Simulation summary

When gaseous As2 (name: diarsenic) is calculated with ωB97M-V without VV10//ωB97X-D3(BJ) (remark: not checked against measurements), the mean static electronic polarizability is 9.31 Å³.
When gaseous Au(PMe3) (name: (trimethylphosphine)gold) is calculated with ωB97M-V without VV10//ωB97X-D3(BJ) (remark: not checked against measurements), the mean static electronic polarizability is 17.3 Å³.
When gaseous Si(OtBu)3 (name: tris(tert-butoxo)silicon) is calculated with ωB97M-V without VV10//ωB97X-D3(BJ) (remark: not checked against measurements), the mean static electronic polarizability is 28.0 Å³.
When gaseous AlMe(OSiH3) (name: methyl(siloxo)aluminium) is calculated with ωB97M-V without VV10//ωB97X-D3(BJ) (remark: not checked against measurements), the mean static electronic polarizability is 12.2 Å³.
We ran ωB97M-V without VV10//ωB97X-D3(BJ) on gaseous PbH2 (name: lead dihydride) (remark: not checked against measurements) and found that its mean static electronic polarizability is 7.44 Å³.
When gaseous MnI(CO)5 (name: pentacarbonyliodomanganese) is calculated with ωB97M-V without VV10//ωB97X-D3(BJ) (remark: not checked against measurements), the mean static electronic polarizability is 20.2 Å³.
When gaseous GaMe3 (name: trimethylgallium (TMGa)) is calculated with ωB97M-V without VV10//ωB97X-D3(BJ) (remark: not checked against measurements), the mean static electronic polarizability is 10.3 Å³.
We ran ωB97M-V without VV10//ωB97X-D3(BJ) on gaseous Ir(C5Me5)(CO)2 (name: dicarbonyl(pentamethylcyclopentadienyl)iridium) (remark: not checked against measurements) and found that its mean static electronic polarizability is 26.5 Å³.
When gaseous TeOCl (name: chlorooxotellurium) is calculated with ωB97M-V without VV10//ωB97X-D3(BJ) (remark: not checked against measurements), the mean static electronic polarizability is 8.32 Å³.
We ran ωB97M-V without VV10//ωB97X-D3(BJ) on gaseous Ru(EtCp)(dmpd) (name: (2,4-dimethylpentadienyl)(ethylcyclopentadienyl)ruthenium (DER)) (remark: not checked against measurements) and found that its mean static electronic polarizability is 27.8 Å³.
We ran ωB97M-V without VV10//ωB97X-D3(BJ) on gaseous Zr(NMe2)2(OH)2 (name: bis(dimethylamido)dihydroxozirconium) (remark: not checked against measurements) and found that its mean static electronic polarizability is 18.1 Å³.
We ran ωB97M-V without VV10//ωB97X-D3(BJ) on gaseous SiH3(StBu) (name: (tert-butanethiolato)silane) (remark: not checked against measurements) and found that its mean static electronic polarizability is 14.9 Å³.